Compound; Symmetry; Case; Functional; Remark; log₁₀ K_pair at 100 °C (dilute-limit equilibrium ratio of pair concentration to the product of isolated-solute concentrations, all per host atom); log₁₀ K_pair at 400 °C (dilute-limit equilibrium ratio of pair concentration to the product of isolated-solute concentrations, all per host atom)
copper; #225; Si-F pair (Si on Cu's site and F on Cu's site), 108-atom host supercell; RPBE on rescaled r2SCAN geometries; "not checked against measurements; only an order of magnitude, with no vibrational entropy"; 1.3; 0.8